Q: What does r²SCAN give for Tl2TiBr2F4 [I4/mmm]?
A: The in-plane (ab) electron effective mass is 12 m0 and the c-axis electron effective mass is 8.1 m0.

Task: estimate the r²SCAN result for CuTiTeO6 [C2/c].
Answer: effective mass of electrons at an angle of 18° to [101] 2.6 m0, electron effective mass along the b axis 3.5 m0 and effective mass of electrons at an angle of 15° to [10−1] 14 m0

Task: estimate the r²SCAN result for Cs2KCmF6 [P-1].
Answer: effective mass of electrons at an angle of 4° to [1−10] 25 m0, effective mass of electrons at an angle of 5° to [110] 25 m0 and effective electron mass at 3° to the ab-plane normal 28 m0

Q: What does r2SCAN+rVV10 give for KTiPSe5 [C2/m]?
A: The electron effective mass along the b axis is 0.65 m0, the electron effective mass along the a axis is 4.3 m0 and the electron effective mass perpendicular to the ab plane is 44 m0.